* amorphous InGaZnO4 of low density (5.53 g/cm³), O atom (neighbours Ga at 1.90 Å (which has 5 O), In at 2.06 Å (5 O), In at 2.18 Å (6 O)), defect-free, quenched sample 6, 1 eV broadening, energy scale calibrated to ZnO's measured peak: r2SCAN with half a core hole (remark: such values missed their lab check; a learned potential made the glass) leading-edge position of the O K-edge XAS at σ_abs = 0.25 Mb 531.05 eV, intensity-weighted mean energy of the O K-edge absorption (528–548 eV) 538.61 eV, O K-edge XANES peak energy (peak 1 of 2) 535.2 eV, O K-edge photoabsorption peak location (no. 2 of 2) 539.3 eV
* amorphous In-Ga mixed oxide with a molar In-to-Ga ratio of 1:5, O atom (neighbours Ga at 1.85 Å (which has 4 O), Ga at 1.89 Å (4 O), In at 2.13 Å (5 O); 2.38 Å from the defect) at an O vacancy (charge +2; the missing O was bonded to 1 In and 2 Ga; nearest metals Ga at 1.9 Å, In at 2.2 Å, Ga at 2.3 Å, Ga at 3.2 Å and Ga at 3.3 Å), broadening of 1 eV, energy axis shifted so the ZnO peak matches experiment: LAK with a full core hole on r2SCAN geometries (remark: such values missed their lab check; a learned potential made the glass) leading-edge position of the O K-edge XAS at σ_abs = 0.25 Mb 532.46 eV, intensity-weighted mean energy of the O K-edge absorption (528–548 eV) 538.56 eV, O K-edge XANES peak energy (peak 1 of 2) 533.8 eV, O K-edge photoabsorption peak location (no. 2 of 2) 535.8 eV